compound, symmetry, case, theory, remark, result
lone Pd adatom on stepped Hf(0001) at the B step (triangular microfacet), -, -, transition-state theory on r²SCAN+rVV10 with PBEsol's prefactor, this method missed its lab check on barriers; the slab's magnetism may be an artefact, "jump rate per path parallel to the step at its foot, 25 °C 2.3e+09 s⁻¹; jump rate per path parallel to the step at its foot, 100 °C 8e+09 s⁻¹; jump rate per path parallel to the step at its foot, 250 °C 3.3e+10 s⁻¹"
4H-carborundum, -, "Pd-on-Si substitution (Pd_Si), 4H polytype, charge +1, spin 1/2, on the hexagonal site of Si, about C3v symmetry, nucleus: Pd with 4 C at 2.02 to 2.09 Å, part of the defect, 2.09 Å from the atom with the most spin", HSE06, "transition-metal guests' couplings missed their lab check; the orbital term is left out, and may be large", Pd-105 anisotropic hf coupling b (A_parallel = a_iso + 2b) -33.4 MHz
SiH2I2* → SiH2I* + I* on Si-terminated NiSi2(111) with 15.6 Si/nm² preadsorbed, -, lateral cell area: 1.15 nm², r²SCAN+rVV10//rev-vdW-DF2, the same calculation in rev-vdW-DF2 missed its lab check on clean surfaces' barriers, "intrinsic activation energy of the surface step, from the adsorbed reactant 0.41 eV; E_TS relative to the gas-phase reactant -0.09 eV; ΔΔE_TS (covered − clean, each vs. gas phase) 0.14 eV"
beta-gallium sesquioxide, -, "vacancy on the O sublattice paired with a Be-on-Ga substitution (V_O–Be_Ga), charge 0, spin 1/2, on the Ga site with 4 O at a mean 1.84 Å and the O site with 3 Ga at a mean 1.91 Å, about Cs symmetry, nucleus: Be with 3 O at 1.56 to 1.59 Å, part of the defect, 3.9 Å from the atom with the most spin", r²SCAN on HSE06 geometries, this charge is never the stable one, A_iso(⁹Be) 0.09 MHz; axial component b of the beryllium-9 hyperfine tensor (A∥ = A_iso + 2b) -0.27 MHz; ⁹Be quadrupole coupling constant 2.00 MHz; ∫(ρ↑ − ρ↓) dV over the atom's Voronoi cell 0.030 electrons
MoP, P-6m2, interstitial Rh, RPBE on r²SCAN geometries, not checked against measurements, Rh defect formation energy (reference: elemental bulk Rh) 4.40 eV
"In-Ga-Zn oxide (amorphous, 3:2:1 metal atomic ratio)", -, "O atom (bonded to 1 In, 1 Ga and 1 Zn; 3.60 Å from the defect) at interstitial H (charge -1; as a hydroxyl; nearest metals Ga at 2.4 Å, In at 2.5 Å, In at 2.8 Å, In at 3.0 Å and In at 3.6 Å)", HSE06 on r²SCAN geometries, "such values missed their lab check; a learned potential made the glass; it may ionize in a larger cell; metals trap two of the electrons, and in HSE06 such forms are almost never as stable as charge +1", ¹⁷O QCC (C_Q) 5.67 MHz
amorphous In-Ga-Zn oxide (In:Ga:Zn = 5:1:6), -, "Zn atom (bonded to 4 O; 2.44 Å from the defect) at interstitial H (charge +1; as a hydroxyl; nearest metals Zn at 2.4 Å, Ga at 2.5 Å, In at 2.7 Å, In at 2.7 Å and In at 3.0 Å)", LAK on r²SCAN geometries, such values missed their lab check; a learned potential made the glass; includes a lasting rearrangement of the glass, zinc-67 quadrupolar coupling C_Q 14.3 MHz
HfZrO4, P21, "Pb on Hf's site, an ordered alloy", r²SCAN, -, "shortest Pb–O bond length, q = 0 2.09 Å; off-center displacement of Pb (charge state 0) 0.05 Å"
6-layer WSe2 with AbA CaC AbA CaC AbA BcB stacking, -, "stacking listed bottom to top, anions in uppercase", rev-vdW-DF2, not checked against measurements; sensitive to the choice of valence shells, "interlayer gap d between layers 1 and 2 from the bottom, measured between facing atomic planes 3.184 Å; interlayer gap d between layers 2 and 3 from the bottom, measured between facing atomic planes 3.183 Å; interlayer gap d between layers 3 and 4 from the bottom, measured between facing atomic planes 3.184 Å; interlayer gap d between layers 4 and 5 from the bottom, measured between facing atomic planes 3.184 Å; interlayer gap d between layers 5 and 6 from the bottom, measured between facing atomic planes 3.184 Å"
ligand-exchange pathway from MoOCl3 + SiH2Cl2 to MoH(O)Cl2 + SiHCl3 in the gas phase, -, -, transition-state theory with Eckart tunneling on CCSD(T)//ωB97X-D3(BJ), "not checked against measurements; its basis overbinds saddles with such heavy atoms, so the barrier is probably too low", log₁₀[k_∞(100 °C)/(cm³ molec⁻¹ s⁻¹)] -22.8; log₁₀[k_∞(200 °C)/(cm³ molec⁻¹ s⁻¹)] -21.3; log₁₀[k_∞(300 °C)/(cm³ molec⁻¹ s⁻¹)] -20.3; log₁₀[k_∞(400 °C)/(cm³ molec⁻¹ s⁻¹)] -19.6
bare (111)-oriented copper surface, -, "surface Cu atom (bonded to 9 Cu, and to Si of the adsorbate; level with the adsorbate-free surface's top heavy atom; one of 2 alike) beside the adsorbed product of the step SiH3(NiPr2) → SiH3* + NiPr2*, surface coverage 1.14 nm⁻²", r²SCAN on r²SCAN+rVV10 geometries, the product may have lower forms, net Bader charge of the copper atom in the ground state -0.04 e; q_Bader(Cu) with the core hole (hole charge included) 0.46 e
clean Si(001)-2×1, -, "reaction AsH2C(CH3)3(g) → AsHC(CH3)3* + H* (dissociative adsorption) at neighbouring atoms of two dimers in one row (bare Si and bare Si), 2.36 nm² cell", rev-vdW-DF2//r²SCAN+rVV10, r2SCAN+rVV10 missed its lab check on barriers; the path was followed in a higher electronic state, transition-state energy relative to the adsorbed state 0.37 eV
amorphous Al2O3 with 7.2 F per nm², -, "C atom (in CF; bonded to F, and to O and Al of the surface) of reacted CF2 (split into CF (on Al and O) and F (on Al)), coverage 0.90 per nm²", HSE06 ΔSCF on r²SCAN+rVV10 geometries, "its lab check passed, but had no case like this; one small patch, and a learned potential made the glass; the surface is metastable, as it has a lower form; other products may be lower; less sure, as electrons probably drifted into a level that the hole pulls down", "E_B(C 1s) (adsorbate-free surface E_vac = 0, calibrated to one experimental line) 296.26 eV"
the gas-phase protolysis Sn(CH3)I3 + HI → SnI4 + CH4, -, -, transition-state theory with Eckart tunneling on PW6B95-D3(BJ)//ωB97X-D3(BJ), the same calculation in ωB97M-V missed its lab check on rates, log₁₀[k_∞(100 °C)/(cm³ molec⁻¹ s⁻¹)] -32.5; log₁₀[k_∞(200 °C)/(cm³ molec⁻¹ s⁻¹)] -28.7; log₁₀[k_∞(300 °C)/(cm³ molec⁻¹ s⁻¹)] -26.1; log₁₀[k_∞(400 °C)/(cm³ molec⁻¹ s⁻¹)] -24.3
"indium gallium oxide (amorphous, 1 In per 1 Ga)", -, "O atom (bonded to 2 In and 1 Ga; 3.91 Å from the defect) at interstitial H (charge +1; as a hydroxyl; nearest metals Ga at 2.4 Å, Ga at 2.7 Å, In at 2.8 Å, In at 2.8 Å and In at 2.8 Å)", LAK on r²SCAN geometries, such values missed their lab check; a learned potential made the glass, ¹⁷O QCC (C_Q) 4.11 MHz
transition-state structure for H diffusing into the Mo(111) slab, -, "9.7 H nm⁻² adsorbed layer with 5 atoms per cell, most weakly bound atom, between its lowest-energy site at depth 0 to 2.15 Å and that at depth 2.15 to 4.3 Å, other atoms of the layer left on the surface", rev-vdW-DF2, -, H height above the topmost atoms of the clean surface -4.61 Å; H–Mo nearest-neighbour distance 1.77 Å; r(H···H) to the closest other H in the layer 5.20 Å; AIM atomic charge q_H -0.48 e